First-principles data

Task: estimate the r2SCAN+rVV10 result for a missing O atom near the SiO2-on-4H-SiC interface on the polar faces (model 4) (5.1 Å into the amorphous SiO2 from interface 1, the Si face, (0001), of 4H-SiC against SiO2, total charge 0, reaction: Si-Si + a free H atom → Si• + H-Si, or a bridge of H) (remark: one path at one site in one model; may include a change elsewhere in the stack; not checked against measurements).
Answer: TS energy vs. the neutral site alone plus a free H atom -0.10 eV and E_final (ref. neutral site + isolated H atom) -2.46 eV

Q: What does HSE06 on r2SCAN geometries give for an In atom (bonded to 5 O; 2.91 Å from the defect) at interstitial H (charge +1; as a hydroxyl; nearest metals Ga at 2.5 Å, In at 2.5 Å, Ga at 2.8 Å, Zn at 2.9 Å and In at 2.9 Å) in In-Ga-Zn oxide (amorphous, 2:1:3 metal atomic ratio) (remark: such values missed their lab check, which had only other elements; a learned potential made the glass; the sign means little, as η is near 1)?
A: The indium-115 quadrupolar coupling C_Q is 297 MHz.

Q: What does PBE0-D3(BJ)//ωB97X-D3(BJ) give for the gas-phase proton-transfer reaction BBr2OCH3 + CH3OH → BBr(OCH3)2 + HBr (remark: the same calculation in ωB97M-V missed its lab check on activation energies)?
A: The activation enthalpy at 298 K relative to the separated reactants on the singlet surface is -1.5 kJ/mol.

Task: estimate the HISS result for H-decorated C_Si near the interface of SiO2 on Si(001), interface model 3 (3.6 Å into the Si from interface 1) (remark: one site in one model; the same calculation in HSE06 missed its lab check).
Answer: Fermi energy relative to the Si VBM at which charge states +1 and 0 are equally stable 0.06 eV and Fermi energy relative to the Si VBM at which charge states 0 and -1 are equally stable 1.17 eV

Q: What does optB88-vdW//rev-vdW-DF2 give for the reaction Al(CH3CH(CH2)CH3)3Cl* + Cu* → Al(CH3CH(CH2)CH3)2Cl* + Cu(CH3CH(CH2)CH3)* on Al/Cu-terminated η2-CuAl(001) (axes b < c < a) (remark: the same calculation in rev-vdW-DF2 missed its lab check; only an estimate, as no saddle converged)?
A: The transition-state energy relative to the separately adsorbed reactants is 0.70 eV.

Q: What does RPBE//rev-vdW-DF2 give for the bond-breaking step SiHN(CH3)2* → N(CH3)2* + SiH* on the Mo/Si-terminated (110) slab of tetragonal MoSi2?
A: The activation barrier relative to the adsorbed reactant is 0.67 eV.

Q: What does r2SCAN+rVV10 give for the band of the Si-O stretch of O bonded to Ga and Si (one mode per cell) at the reacting site before the step O-H* + O-SiH2(NEt2)* → (O)2SiH2* + HNEt2 (earlier: SiH2(NEt2)2 binds at O-H and loses NEt2 as HNEt2) on amorphous InGaZnO4 slab bearing 6.9 OH per square nanometer of surface (1.2 nm² cell) (remark: one small patch, and a learned potential made the glass)?
A: The average bond length for the stretching mode is 1.621 Å, the Cartesian interatomic force constant along the bond is 27.9 eV/Å² and the portion of the band attributable to the stated motion is 58 %.

Q: What does HSE06 give for the O self-interstitial (O(i)) in baddeleyite (ZrO2) (net spin 0 μB at charge 0 and 1 μB at charge -1) (remark: a lower electronic state was found; one charge is never the lowest (negative U); one vibration describes it poorly; the host also self-traps holes; such barriers missed their lab check, and real ones can be far lower)?
A: The classical hole capture barrier at charge -1 from the configuration coordinate diagram is 0.00 eV.

Task: estimate the HSE06 result for Ni at the La position (Ni(La)) in A-type La2O3 (net spin 2 μB at charge -1 and 1 μB at charge -2, in a metastable form at charge -2) (remark: it has rearranged away from the named sites; one vibration describes it poorly; the host also self-traps holes; from an extrapolated curve; such barriers missed their lab check, and real ones can be far lower).
Answer: classical hole capture barrier at charge -2 from the configuration coordinate diagram 1.93 eV

Task: estimate the PBEsol ΔSCF on r2SCAN+rVV10 geometries result for a surface In atom (bonded to 3 P, and to O of the adsorbate; 0.5 Å below the adsorbate-free surface's top heavy atom) beside intact adsorbed iPrOH on bare InP (110) substrate (coverage 0.68 per nm²) (remark: its lab check passed, but had no case like this).
Answer: In 3d5/2 chemical shift referenced to the substrate's own In 3d5/2 line 0.11 eV

Task: estimate the r2SCAN result for O interstitial near the amorphous Al2O3/amorphous In3GaZn2O8 interface (1.5 Å into the amorphous Al2O3 from interface 2, bonded to 2 O at charge +2, bonded to 2 Al + 1 Ga at charge -2, Fermi level at the VBM of amorphous In3GaZn2O8, against O2 molecules) (remark: one site in one model; not checked against measurements).
Answer: E_f (q = 0) 0.89 eV

Task: estimate the PBEsol on HSE06 geometries result for the Zn–Zr complex (Zn(Al)–Zr(Al)) in α-Al2O3 (charge -1, spin 1/2, about C1 symmetry, nucleus: Zr with 6 O at 1.96 to 2.23 Å, part of the defect and with the most spin) (remark: hardly checked against measurements for such a metal; much of the isotropic part may be the PAW potential's error; the isotropic part is numerically unsure by about 3 MHz; the orbital term is left out, and may be large; the isotropic part lacks core polarization).
Answer: isotropic hyperfine parameter a for zirconium-91 98.9 MHz